Calculated properties

Ba2Nb6O15(TeO3)2 in C2/m, conduction electrons; r2SCAN with spin–orbit coupling; Seebeck coefficient α for a doping density of 1e+18/cm³ at 600 K -737 μV/K; Seebeck coefficient α for a doping density of 1e+19/cm³ at 600 K -539 μV/K; Seebeck coefficient α for a doping density of 1e+20/cm³ at 600 K -341 μV/K; Seebeck coefficient α for a doping density of 1e+21/cm³ at 600 K -147 μV/K
CsLuW2O8 in P2/c, conduction electrons; HSE06 with spin–orbit coupling (remark: The electrons are so heavy that they may hop rather than move in bands, which the calculation assumes); Seebeck coefficient α for a doping density of 1e+18/cm³ at 600 K -752 μV/K; Seebeck coefficient α for a doping density of 1e+19/cm³ at 600 K -553 μV/K; Seebeck coefficient α for a doping density of 1e+20/cm³ at 600 K -354 μV/K; Seebeck coefficient α for a doping density of 1e+21/cm³ at 600 K -152 μV/K
Bi2Te3 in C2/m, electrons; HSE06 with spin–orbit coupling; Seebeck coefficient α for a doping density of 1e+18/cm³ at 600 K -66 μV/K; Seebeck coefficient α for a doping density of 1e+19/cm³ at 600 K -145 μV/K; Seebeck coefficient α for a doping density of 1e+20/cm³ at 600 K -105 μV/K; Seebeck coefficient α for a doping density of 1e+21/cm³ at 600 K -27 μV/K
Ba2SrCaSe4 in P2/m, holes; r2SCAN with spin–orbit coupling; Seebeck coefficient α for a doping density of 1e+18/cm³ at 600 K 611 μV/K; Seebeck coefficient α for a doping density of 1e+19/cm³ at 600 K 414 μV/K; Seebeck coefficient α for a doping density of 1e+20/cm³ at 600 K 226 μV/K; Seebeck coefficient α for a doping density of 1e+21/cm³ at 600 K 90 μV/K